non-plasma ALD of iridium on (111)-oriented iridium with N<sub>2</sub>O dosed after each (MeCp)Ir(CHD) pulse, doses: 10 Pa for 2 s then 100 Pa for 10 s, with 5 s purges, chd: 1,3-cyclohexadiene | a mean-field microkinetic model on optB88-vdW//rev-vdW-DF2 (worse than guessing on published processes) (remark: this model missed its lab check; the model has no sink for the precursor's carbon, so any that stays limits growth; self-limited growth; the outcome rests on a by-product's vapour pressure, which is very unsure) | net growth per cycle (GPC) of Ir at 400 °C 0.73 atoms/nm²